Simulation summary

According to rVV10, a neutral Pd-on-Sn antisite defect (Pd<sub>Sn</sub>) (site 2 of 3) in Sn<sub>4</sub>Cu<sub>3</sub>PdSr<sub>2</sub> in P-4m2 (30-atom supercell) has a density of states within about 0.4 eV of the Fermi level of 0.445 states/eV per atom.

At the PBEsol+DMFT level, Fe<sub>2</sub>WTi<sub>3</sub> in P4/mmm shows a calculated band gap of 0.00 eV.

Measurements on PtCo (phase not stated) find a band gap of 0 eV (metallic, no gap). At the r²SCAN level, PtCo in P4/nmm shows a calculated band gap of 0.00 eV.

At the r²SCAN level, Al3AsSb2 in P63mc shows a mean electron mass of 0.14 electron masses.

At the MACE-MPA-0 (machine-learned potential) level, Se substituting for As (next to 4 In) in In7GaP4As4 in Pmm2 (1 in 8) shows a substitution energy of -0.27 eV.

According to rVV10, a freestanding sheet of MoZrTe<sub>4</sub> in Cm (2L) has a work function of 5.28 eV.

At the GGA-PBEsol level, Ru replacing Cd (Ru<sub>Cd</sub>) in stannite-type CdCu<sub>2</sub>SiTe<sub>4</sub> (1 out of 4) (remark: doubtful) shows a substitution energy of 2.25 eV.

According to GGA-PBEsol, Al replacing Zn (Al<sub>Zn</sub>) (site 1 of 3) in Zn<sub>6</sub>MgO<sub>7</sub> in I-4m2 (Al doping level: 16.7%) has a calculated gap between filled and empty levels of 0.000 eV and a calculated widest gap near the Fermi level of 0.325 eV.

According to rMS-RPBEl, Hg replacing Cd (Hg<sub>Cd</sub>) (site 5 of 5) in Cd<sub>8</sub>Se<sub>3</sub>Te<sub>5</sub> in Cm (1 out of 16) (remark: doubtful: it includes the strain energy of another functional's geometry) has a substitution energy of 0.58 eV.

According to r²SCAN, a neutral In vacancy (site 3 of 4) in In4Ga2As3Sb3 in P1 (36-atom cell) has a mean outward shift of the defect site's first shell of neighbours of -0.299 Å and a largest shift of a host atom of 0.347 Å.

At the optB88-vdW level, Al<sub>2</sub>PtBa in R3m shows a density of states within about 0.2 eV of the Fermi level of 0.693 states/eV per atom and a mean Fermi velocity of 3.675 10⁵ m/s.

According to SG4, AlGaBa in P4/nmm has a calculated gap between filled and empty levels of 0.000 eV.

According to GGA-PBEsol, Ni<sub>2</sub>HfSi<sub>2</sub> in I4/mmm has a density of states within about 0.4 eV of the Fermi level of 0.563 states/eV per atom.

At the mBEEF level, Ag replacing Pt (Ag<sub>Pt</sub>) (10-fold site) in Al<sub>2</sub>Pt<sub>8</sub>Si in P-1 (1 out of 24) (remark: doubtful: it includes the strain energy of another functional's geometry) shows a substitution energy of 0.57 eV.

According to r²SCAN, Al<sub>2</sub>Ga<sub>3</sub>InP<sub>6</sub> in C2 has a hole mass (harmonic mean over directions) of 0.272 m_e.

According to PBEsol+U+SOC, RuFeSrO<sub>6</sub> in P312 has a net moment of 0.44 μB per atom.

At the HSE03 level, the Pb<sub>3</sub>SeTe<sub>2</sub> (100) surface in Pmmn (d<sub>slab</sub> = 6.7 Å) shows a calculated band gap of 0.00 eV.

At the GGA-PBEsol level, Sc replacing Ti (Sc<sub>Ti</sub>) in Mo<sub>4</sub>Ti in R-3m (1 out of 7) shows a substitution energy of 0.87 eV.

At the PBEsol+DMFT level, a neutral Pd vacancy (V<sub>Pd</sub>) in PdCo<sub>3</sub>Ti<sub>4</sub> in R-3m (32-atom supercell) shows a largest lasting moment of a d shell in the paramagnet of 0.623 μB and a largest instantaneous moment of a d shell of 1.648 μB.

At the GGA-PBEsol level, neutral interstitial O (O<sub>i</sub>) in GaIrSr<sub>2</sub>O<sub>6</sub> in C2/m (30-atom supercell) (remark: doubtful: two programs disagree under PBEsol) shows a density of states within about 0.4 eV of the Fermi level of 0.434 states/eV per atom, a net spin moment of the cell of 1.762 μB and a largest spin moment on one atom of 0.685 μB.

At the PBE0 level, Pb replacing In (Pb<sub>In</sub>) (site 6 of 6) in In<sub>6</sub>Te<sub>2</sub>Se<sub>3</sub>S in P3m1 (1 out of 18) (remark: doubtful: the k-mesh, or the interpolation on it, may be too coarse) shows a calculated widest gap near the Fermi level of 0.685 eV, a net spin moment of the cell of 1 μB and a largest spin moment on one atom of 0.183 μB.

At the DD-RSH-CAM level, Pb replacing In (Pb<sub>In</sub>) in InAg<sub>2</sub>NaCl<sub>6</sub> in R3 (1 out of 4) (remark: doubtful) shows a net spin moment of the cell of 1 μB.

According to GGA-PBEsol, the Ni<sub>4</sub>Rh (001) surface in I4/mmm (d<sub>slab</sub> = 8.7 Å) has a work function of 4.95 eV.

According to HSE06, the chalcopyrite SnCdSb<sub>2</sub> (110) surface (d<sub>slab</sub> = 18.4 Å) has a calculated smallest direct gap of 0.755 eV.